{"compound": "CaTi2WO8", "space_group": "C2/m", "system": "(110) surface, 14.1 Å film", "method": "DFT-PBEsol", "computed energy band gap [eV]": 2.23}
{"compound": "ScIr2Ga4", "space_group": "R-3m", "system": "(0001) surface, 20.7 Å film", "method": "TASK", "computed energy band gap [eV]": 0.00}
{"compound": "(001) orthorhombic hafnium chromium nitride Hf2CrN3 surface", "space_group": "Immm", "system": "9.2 Å film", "method": "WC", "computed energy band gap [eV]": 0.00}
{"compound": "monoclinic Ti-Ni-Al compound TiNiAl6", "space_group": "C2", "method": "DFT-HSE06", "computed energy band gap [eV]": 0.00}
{"compound": "(010) orthorhombic Ni-Sn compound NiSn2 surface", "space_group": "Pnma", "system": "4.0 Å film", "method": "TM", "computed energy band gap [eV]": 0.00}
{"compound": "monoclinic Ag2F4RuS2", "space_group": "C2/m", "method": "DFT (LDA)", "computed energy band gap [eV]": 0.00}
{"compound": "KZnSb", "space_group": "P63/mmc", "system": "(11-20) surface, 6.7 Å film", "method": "DFT-r2SCAN", "computed energy band gap [eV]": 1.14}
{"compound": "(110) Heusler GaNi2Sc surface", "system": "6.3 Å film", "method": "DFT-r2SCAN", "computed energy band gap [eV]": 0.00}
{"compound": "tetragonal strontium ruthenium germanide SrRuGe3", "space_group": "I4mm", "method": "N12", "computed energy band gap [eV]": 0.00}
{"compound": "hexagonal scandium sulfide Sc2S", "space_group": "P6_3/mmc", "method": "DFT-HSE06", "computed energy band gap [eV]": 0.00}
{"compound": "(110) cubic Mg-Ir-Rh-Al compound MgIrRhAl surface", "space_group": "F-43m", "system": "8.5 Å film", "method": "optB88-vdW", "computed energy band gap [eV]": 0.00}
{"compound": "VPdS2", "space_group": "P-6m2", "system": "(11-20) surface, 9.2 Å film", "method": "DFT-HSE06", "computed energy band gap [eV]": 0.00}